MS1 predicts that AlNi₂Si₃ in C222₁ has an average DOS within approximately ±0.4 eV of the Fermi level of 0.191 states/eV per atom. PBE0 gives BiAgCa₂S₄ in P2/m a calculated band gap of 2.8 eV. GGA-PBEsol gives Ti₂NbHfO₈ in Pmm2 an average DOS within approximately ±0.4 eV of the Fermi level of 0.331 states/eV per atom. LDA gives a (100) film of MgSnP (about 9 Å thick (on the ordered crystal's own axes), with In for the outermost Mg) (remark: doubtful) an average DOS within approximately ±0.2 eV of the Fermi level of 0.581 states/eV per atom.